Computed values

crystal  system  functional  remark  result
polar o-phase (Pca21) HfO2 (100) film with 6 layers of metal ions and vacuum on both sides  polar axis along c, clean surfaces  HSE06 on r2SCAN+rVV10 geometries  not checked against measurements; the k-mesh can miss a band edge  bulk-referenced electron affinity (average of the two surfaces) 2.64 eV
polar o-phase (Pca21) ZrO2 (001) film with 6 layers of metal ions and vacuum on both sides  polar direction c, 27 Å² surface cell with 1 H⁺ attached to the negative face and 1 F⁻ to the positive face  one-shot HSE06 on r2SCAN+rVV10 orbitals and geometries  not checked against measurements; sensitive to the arrangement of H; the k-mesh can miss a band edge  electron affinity from the bulk CBM at the positive polar surface 1.73 eV; electron affinity from the bulk CBM at the negative polar surface 1.96 eV